| Crystal | Symmetry | System | Theory | Remark | Result |
|---|---|---|---|---|---|
| TaN | P-62m | dissolved Cr, rich limits set by the pure elements or spontaneous vacancies, ignoring other compounds | RPBE on r2SCAN geometries | not checked against measurements; may not be converged with the cell's size; this route is in doubt | equilibrium Ea for interstitial diffusion from the ground-state site, Ta-rich 6.99 eV; equilibrium Ea for interstitial diffusion from the ground-state site, N-rich 8.95 eV |
| MoP | P-6m2 | dissolved W, rich limits set by the pure elements or spontaneous vacancies, ignoring other compounds | PBEsol on r2SCAN geometries | not checked against measurements; this route is in doubt | equilibrium Ea for interstitial diffusion from the ground-state site, Mo-rich 8.12 eV; equilibrium Ea for interstitial diffusion from the ground-state site, P-rich 9.64 eV |